First-principles data

Calculations on migration of the Cl interstitial in OsAl (Pm-3m, cubic) (p(Cl2) = 1 bar, dilute-solution approximation, compound formation neglected) with PBEsol + harmonic transition-state theory on rescaled r2SCAN geometries and vibrations (remark: not checked against measurements; the small cell strains the saddle, raising its energy; the barrier differs much at the rougher settings that chose the path) yield a log10 permeability in atoms/(m·s) at 100 °C of -72.6, a log10 permeability in atoms/(m·s) at 400 °C of -32.4 and a log10 permeability in atoms/(m·s) at 800 °C of -13.7.
With r2SCAN+rVV10 + harmonic transition-state theory on rescaled r2SCAN geometries and vibrations, we obtain for Cl migration by the interstitial mechanism in ZrN (Fm-3m) (at rest Cl takes a site of N and pushes that atom out, under 1 bar each of HCl and H2, as if the solution stayed dilute and no compound formed) (remark: not checked against measurements; the small cell strains the interstitial, raising its energy; the small cell strains the saddle, raising its energy) a log10 permeability in atoms/(m·s) at 100 °C of -111.5, a log10 permeability in atoms/(m·s) at 400 °C of -54.2 and a log10 permeability in atoms/(m·s) at 800 °C of -27.6.
With r2SCAN+rVV10 + harmonic transition-state theory on rescaled r2SCAN geometries and vibrations, we obtain for migration of the C interstitial in Rh (Fm-3m, cubic) (CH4/H2 atmosphere at 1 bar per gas, treated as a dilute solid solution with no compound precipitation) (remark: the same calculation in r2SCAN missed its lab check on diffusivities) a log10 permeability in atoms/(m·s) at 100 °C of -19.8, a log10 permeability in atoms/(m·s) at 400 °C of 1.5 and a log10 permeability in atoms/(m·s) at 800 °C of 11.6.
Calculations on migration of the H interstitial in RuSi (Pm-3m, cubic) (without tunneling correction, p(H2) = 1 bar, dilute limit assumed, compound formation ignored) with r2SCAN + harmonic transition-state theory (remark: not checked against measurements; rough, as the barrier is comparable to kT) yield a log10 permeability in atoms/(m·s) at 100 °C of -8.7, a log10 permeability in atoms/(m·s) at 400 °C of 3.9 and a log10 permeability in atoms/(m·s) at 800 °C of 9.6.
With PBEsol + harmonic transition-state theory on rescaled r2SCAN geometries and vibrations, we obtain for migration of the I interstitial in TiN (Fm-3m, cubic) (at rest I takes a site of N and pushes that atom out, under 1 bar of I2, as if the solution stayed dilute and no compound formed) (remark: not checked against measurements; the small cell strains the interstitial, raising its energy; the small cell strains the saddle, raising its energy; a lower path may have been missed) a log10 permeability in atoms/(m·s) at 100 °C of -229.0, a log10 permeability in atoms/(m·s) at 400 °C of -119.1 and a log10 permeability in atoms/(m·s) at 800 °C of -68.1.
With r2SCAN + harmonic transition-state theory, we obtain for migration of the F interstitial in Pd2Si (P-62m, hexagonal) (along the [001] axis of most rapid transport, exposed to HF and H2 at 1 bar each, treated as a dilute solid solution with no compound precipitation) (remark: not checked against measurements) a log10 permeability in atoms/(m·s) at 100 °C of -20.3, a log10 permeability in atoms/(m·s) at 400 °C of -3.3 and a log10 permeability in atoms/(m·s) at 800 °C of 4.7.
Calculations on migration of the B interstitial in Ru (P63/mmc, hexagonal) (along the [001] axis of most rapid transport, exposed to B2H6 and H2 at 1 bar each, treated as a dilute solid solution with no compound precipitation) with RPBE + harmonic transition-state theory on rescaled r2SCAN geometries and vibrations (remark: the same calculation in r2SCAN missed its lab check on diffusivities) yield a log10 permeability in atoms/(m·s) at 100 °C of -5.6.
With r2SCAN + harmonic transition-state theory, we obtain for Br migration by the interstitial mechanism in CuAl2 (I4/mcm) (in the fastest direction, along [001], under 1 bar each of HBr and H2, as if the solution stayed dilute and no compound formed) (remark: not checked against measurements; the small cell strains the interstitial, raising its energy; the small cell strains the saddle, raising its energy; the whole cell distorts at a saddle, so it may depend much on the cell's size; one saddle of the network is mostly a move of host atoms, with an assumed prefactor; one hop wasn't confirmed by a DFT saddle, so a barrier may be higher) a log10 permeability in atoms/(m·s) at 100 °C of -42.3, a log10 permeability in atoms/(m·s) at 400 °C of -15.7 and a log10 permeability in atoms/(m·s) at 800 °C of -3.3.
With r2SCAN+rVV10 + harmonic transition-state theory on rescaled r2SCAN geometries and vibrations, we obtain for migration of the F interstitial in IrO2 (P42/mnm, tetragonal) (∥ [001] (fastest axis), P_F2 = 1 bar, hypothetical dilute solid solution with no compound formed) (remark: not checked against measurements) a log10 permeability in atoms/(m·s) at 100 °C of -9.7, a log10 permeability in atoms/(m·s) at 400 °C of 2.8 and a log10 permeability in atoms/(m·s) at 800 °C of 8.7.
With PBEsol + harmonic transition-state theory on rescaled RPBE geometries and vibrations, we obtain for C migration by the interstitial mechanism in Fe (Im-3m) (ferromagnetic, under 1 bar each of CH4 and H2, as if the solution stayed dilute and no compound formed) (remark: the same calculation in RPBE missed its lab check on diffusivities) a log10 permeability in atoms/(m·s) at 100 °C of -6.4, a log10 permeability in atoms/(m·s) at 400 °C of 8.8 and a log10 permeability in atoms/(m·s) at 800 °C of 16.2.
Calculations on migration of the N interstitial in V (Im-3m, cubic) (p(N2) = 1 bar, dilute-solution approximation, compound formation neglected) with r2SCAN + harmonic transition-state theory (remark: this method missed its lab check on diffusivities; run without spin, though r2SCAN would give the crystal moments; beyond the dilute limit, so only a formal value) yield a log10 permeability in atoms/(m·s) at 100 °C of 42.2, a log10 permeability in atoms/(m·s) at 400 °C of 31.4 and a log10 permeability in atoms/(m·s) at 800 °C of 26.5.
Calculations on migration of the H interstitial in Mo (Im-3m, cubic) (without tunneling correction, p(H2) = 1 bar, dilute limit assumed, compound formation ignored) with PBEsol + harmonic transition-state theory on rescaled r2SCAN geometries and vibrations (remark: the same calculation in r2SCAN missed its lab check on activation energies) yield a log10 permeability in atoms/(m·s) at 100 °C of 10.1, a log10 permeability in atoms/(m·s) at 400 °C of 14.1 and a log10 permeability in atoms/(m·s) at 800 °C of 16.0.
With PBEsol + harmonic transition-state theory on rescaled r2SCAN geometries and vibrations, we obtain for O migration by the interstitial mechanism in CoAl (Pm-3m) (under 1 bar each of H2O and H2, as if the solution stayed dilute and no compound formed) (remark: not checked against measurements; run without spin, though r2SCAN would give the crystal moments; the barrier differs much at the rougher settings that chose the path) a log10 permeability in atoms/(m·s) at 100 °C of -16.8, a log10 permeability in atoms/(m·s) at 400 °C of -0.3 and a log10 permeability in atoms/(m·s) at 800 °C of 7.5.
Calculations on migration of the H interstitial in PtAl2 (Fm-3m, cubic) (without tunneling correction, p(H2) = 1 bar, dilute limit assumed, compound formation ignored) with PBEsol + harmonic transition-state theory on rescaled r2SCAN geometries and vibrations (remark: not checked against measurements; the saddle has a very soft mode, so its vibrations are rough) yield a log10 permeability in atoms/(m·s) at 100 °C of 9.5, a log10 permeability in atoms/(m·s) at 400 °C of 14.1 and a log10 permeability in atoms/(m·s) at 800 °C of 16.3.
With r2SCAN+rVV10 + harmonic transition-state theory on rescaled r2SCAN geometries and vibrations, we obtain for migration of the F interstitial in Ti2N (P42/mnm, tetragonal) (along the [001] axis of most rapid transport, exposed to HF and H2 at 1 bar each, treated as a dilute solid solution with no compound precipitation) (remark: not checked against measurements; beyond the dilute limit, so only a formal value) a log10 permeability in atoms/(m·s) at 100 °C of 18.0.
With r2SCAN+rVV10 + harmonic transition-state theory on rescaled r2SCAN geometries and vibrations, we obtain for migration of the O interstitial in W (Pm-3n, cubic) (p(O2) = 1 bar, dilute-solution approximation, compound formation neglected) (remark: the same calculation in r2SCAN missed its lab check on diffusivities) a log10 permeability in atoms/(m·s) at 800 °C of 13.8.